We ran r2SCAN on a neutral Ni-on-Ge antisite (8-fold site) in PtNiGeSi (Pm) (32-atom cell) and found that its density of states within about 0.4 eV of the Fermi level is 0.348 states/eV per atom.
We ran PBE on intermetallic KIn4 (I4/mmm, no. 139) and found that its density of states within about 0.4 eV of the Fermi level is 0.360 states/eV per atom.
When O_N in Ti4CN (I-4m2, no. 119) (site fraction 1/5) is calculated with TPSS, the density of states within about 0.4 eV of the Fermi level is 0.578 states/eV per atom.
We ran r2SCAN on neutral Va_P in NbPS (Immm, no. 71) (30 atoms per supercell) and found that its density of states within about 0.4 eV of the Fermi level is 0.433 states/eV per atom.